Crystal & Space group & Functional & Remark & Result \\
\hline
BaPb$_{2}$Ti$_{3}$O$_{9}$ & Cmmm, #65 & GGA-PBE & without LO-TO splitting & highest phonon wavenumber at q = 0 (without LO–TO splitting) 706 1/cm \\
PbClI & F$\bar{4}$3m, #216 & HSE06@PBE & - & calculated electronic band gap 3.18 eV \\
Sc$_{4}$VN$_{5}$ & R$\bar{3}$m, #166 & GGA-PBE & doubtful: it includes the strain energy of another functional's geometry & E$_{f}$ -1.79 eV/atom \\
tungsten trisulphide (WS$_{3}$) & P6/mmm, #191 & HSE03 & - & calculated electronic band gap 0.00 eV \\